crystal  system  method  remark  result
protonolysis reaction RhF<sub>6</sub> + CH<sub>3</sub>C(O)OH → Rh(CH<sub>3</sub>C(O)O)F<sub>5</sub> + HF in the gas phase  -  transition-state theory with Eckart tunneling on PW6B95-D3(BJ)//ωB97X-D3(BJ)  the same calculation in ωB97M-V missed its lab check on rates; overstated, as the saddle lies below the reactants  log₁₀ of the second-order rate constant (cm³ molecule⁻¹ s⁻¹) in the infinite-pressure limit at 100 °C -11.1; log₁₀ of the second-order rate constant (cm³ molecule⁻¹ s⁻¹) in the infinite-pressure limit at 200 °C -11.4; log₁₀ of the second-order rate constant (cm³ molecule⁻¹ s⁻¹) in the infinite-pressure limit at 300 °C -11.5; log₁₀ of the second-order rate constant (cm³ molecule⁻¹ s⁻¹) in the infinite-pressure limit at 400 °C -11.6
silicon (100) surface, initially bare with p(2×2) buckled dimers, after adsorption of 6.8 × 10¹⁴ HBr molecules/cm²  removal of one surface atom as SiBr4(g), 1.18 nm² cell  rev-vdW-DF2//r2SCAN+rVV10  not checked against measurements; a rebuilt layer, which a real surface needn't reach; an upper bound  energy cost of removal at the easiest site found, with any ligands abstracted from the surface 2.80 eV
Ir(hfac)(CO) + H<sub>2</sub>O → IrH(hfac)(OH)(CO) (gas phase, oxidative addition)  hfac: hexafluoroacetylacetonate  PBE0-D3(BJ)//ωB97X-D3(BJ)  the same calculation in ωB97M-V missed its lab check on activation energies  enthalpic barrier at 298 K from infinitely separated reactants along the singlet reaction path -54.7 kJ/mol
non-crystalline InGaZnO<sub>4</sub>  Ga atom (with a share of the trapped electrons; neighbours O at 1.92, 1.93 and 2.00 Å; H at 1.96 Å; nearest metal Ga at 2.49 Å; 1.47 Å from the defect) at an O vacancy holding one H (charge -1; as H on metal; the missing O was bonded to 2 Ga and 1 Zn; nearest metals Ga at 1.5 Å, Ga at 1.5 Å, Zn at 2.0 Å, Zn at 3.8 Å and In at 3.8 Å)  HSE06 ΔSCF on r2SCAN geometries  not checked against measurements; a learned potential made the glass; metals trap two of the electrons, and in HSE06 such forms are almost never as stable as charge +1; without the cell's charged background, about 0.2 eV higher per unit of positive charge  ΔBE(Ga 2p) relative to the Ga mean in the defect-free film -0.36 eV